Computed values

formula, symmetry, system, functional, remark, result
ZrPtGe2, Pmn21, "(010) slab, film thickness 12.5 Å", DFT-PBEsol, -, electron work function 3.86 eV
SiC, C2/m, "neutral vacancy on the silicon sublattice (V_Si) (3-fold site), 48 atoms/cell", DFT (r2SCAN), -, greatest distance moved by any host atom 0.270 Å
ordered Mg0.5Cd0.5Te, P3m1, "(11-20) slab, film thickness 9.2 Å", DFT-PBEsol, -, calculated energy gap 2.07 eV
RuCoSi2Sb2, R3m, "neutral Ru vacancy, 24-atom cell, from the pure elements", DFT-PBEsol, -, formation energy 0.64 eV
Mg5Se2Te3, C2/m, "(100) surface, 4.6 Å film", PBEsol+D3, -, calculated E_g^dir 1.652 eV
In6Se3Te2S, Cm, -, PET-OMat-S+D3(BJ) (machine-learned potential), -, volume 30.9 A^3/atom
InGa2N3, Cmc21, -, DFT-PBE, -, a 10.02 Å; b-axis lattice constant 5.782 Å; lattice constant c 5.400 Å; density 6.288 g/cm³; mean distance to the closest neighbouring atom 2.006 Å; smallest interatomic separation 1.971 Å
NiClBr, R3m, -, DFT (r2SCAN), doubtful: it includes the strain energy of another functional's geometry, formation energy from the elements -0.92 eV per atom